Computed values

With r²SCAN+rVV10, we obtain for GaN:Be,Hf (4.17 and 4.17 cat%, respectively), layered hexagonal structure with the layers fixed flat (stress-free, Ga₄₄Be₂Hf₂N₄₈ SQS supercell, one configuration) an effective coordination number around Ga of 3.5, a mean bond length around Ga of 1.935 Å, an effective coordination number around Be of 3.0, a mean bond length around Be of 1.746 Å, an effective coordination number around Hf of 4.3 and a mean bond length around Hf of 2.063 Å.